Computed values

## Al$_{3}$FeHf$_{2}$ (R$\bar{3}$m)
r2SCAN results
avg. Bader vol. (Hf): 16.5 Å³
avg. Bader vol. (Fe): 20.3 Å³
avg. Bader vol. (Al): 15.2 Å³

## BaMg$_{5}$Si$_{3}$ (Cmcm)
r2SCAN results
ΔE$_{f}$: -0.27 eV/atom

## EuLu2Po4 (P2/m)
HSE06 results
computed E$_{g}$^dir: 0.69 eV

## Ag$_{2}$Br$_{8}$PbPu (P$\bar{1}$)
r2SCAN+rVV10 results
computed energy band gap: 0.17 eV

## O$_{3}$Rh$_{2}$ (R$\bar{3}$c)
GW (G0W0 from r2SCAN) results
computed E$_{g}$^dir: 1.80 eV
quasi-particle pole strength at the valence band top: 0.70
renormalisation factor Z at the conduction-band minimum: 0.71
computed electronic band gap E$_{g}$ with SOC included: 1.62 eV
computed min. direct gap (incl. SOC): 1.79 eV
experimental value: optical gap = 1.22 eV (corundum, 298 K, indirect, reflectance); O3Rh2 (III, Pbca): band gap = 1.2 eV

## NSc$_{4}$Te$_{3}$ (Cmmm)
r2SCAN results
magnetic moment: 0.04 Bohr magnetons per atom

## Fe$_{2}$Pd$_{5}$V (Pbam)
r2SCAN results
vanadium 3d occupation number per atom: 3.8
occupied V 3d band center relative to the Fermi level: -1.99 eV
iron 3d occupation number per atom: 6.4
occupied Fe 3d band center relative to the Fermi level: -3.79 eV
palladium 4d occupation number per atom: 9.3
occupied Pd 4d band center relative to the Fermi level: -3.36 eV

## As$_{2}$HfLa (R$\bar{3}$m)
r2SCAN results
mean Bader charge on lanthanum atoms: 1.54 e
mean Bader charge on hafnium atoms: 1.80 e
mean Bader charge on arsenic atoms: -1.67 e